Calculated properties

| compound | space group | case | method | remark | result |
|---|---|---|---|---|---|
| Ga4AlPSb4 | Imm2 | neutral Sb vacancy (site 2 of 4), 30-atom cell | HSE06 hybrid DFT | - | calculated max. energy gap near E$_{F}$ 0.653 eV; calculated E$_{gap}$ (HOMO-LUMO) 0.000 eV |
| Cs$_{2}$F$_{6}$FeRb | Fm$\bar{3}$m | - | DFT-LDA | doubtful | calculated max. energy gap near E$_{F}$ 1.623 eV |